Formula & Space group & Method & Rms displacement at 298 K (Th, c) [Å] & Rms displacement at 298 K (Th, perpendicular to c) [Å] & Rms displacement at 298 K (N, c) [Å] & Rms displacement at 298 K (N, perpendicular to c) [Å] & Rms displacement at 298 K (Se, c) [Å] & Rms displacement at 298 K (Se, perpendicular to c) [Å] \\
\hline
Th$_{2}$N$_{2}$Se & P$\bar{3}$m1 & r²SCAN & 0.059 & 0.061 & 0.074 & 0.078 & 0.072 & 0.081 \\